When Zr₄C₃N in R3̄m (+1.6% equibiaxial strain in (101̄0)) is calculated with PBE, the volume is 13.2 Å³/atom.

We ran MACE-MPA-0 (machine-learned potential) on Pb₂HfTiO₆ in I4/m (uniaxially strained by -1.5% along [100]) and found that its volume is 13.3 Å³/atom.